Calculated properties

formula  symmetry  system  functional  remark  total magnetic moment per atom [μ_B/atom]
Fe4Co3Ni  I4/mmm  -  DFT-PBEsol  -  2.09
Cd4Co  Ibam  -  HSE12  -  0.31
Fe2Co5Ni  I4/mmm  -2% uniaxial strain along [001]  DFT (LDA)  -  1.53
FeCo2Pb  Fm-3m  -  vdW-DF2  -  1.40
MnAlCl6  C2/m  -  rev-vdW-DF2  -  0.50
RbMgCrBr6  P312  -  M08-HX  -  0.33
CrRh2Ni9  P4/mmm  -  HISS  -  1.08
Co4Zn  I4/m  spins 120° spiral  DFT-PBEsol  -  0.00
Cs2ReF2I4  I4/mmm  -  DFT-PBEsol  -  0.33
LaNiO6Br  P312  spins up-up-down  DFT-PBEsol  -  0.07
TaMnSe5  P21/m  -  EV93  not the ground state  0.53
Ca2NiN2  I4/mmm  applied [001]–[110] shear of +2.4%  AM05  -  0.00
NiRu3Co2  Amm2  +4.5% equibiaxial strain in (100), other strain components zero  DFT-PBEsol  -  0.45
Cd2CoC10N4O8H14Cl4  P-1  -  DFT-HSE06  -  0.07
SrRuFeO6  P-31m  -  DFT-PBEsol  not the ground state  0.31
CrNi2S4  P-1  on the lattice of CrV2S4  DFT-HSE06  -  0.43
Rb3CrTe4  I-43m  (001)-plane biaxial strain: -1%  SOGGA  -  0.12
Co6PtGe4  P3m1  (0001)-plane biaxial strain: +1.5%  DFT-HSE06  doubtful: this method may have relaxed the cell to another structure than the given one  0.84
BaV2SnO6  P4/mmm  -  LDA+SOC  -  0.04
SrCaFeN2  C2/m  -  DFT-PBEsol  not the ground state  0.40
H4CoO2Br2  C2/m  -  DFT-HSE06  -  0.33
PuAsTe  P4/nmm  -  DFT-r2SCAN  -  1.58
MnPt2Se6  C2/m  (010)-layered antiferromagnetic order  rev-vdW-DF2  -  0.00
Mn3Sn2S2  R-3m  -  WC  -  0.71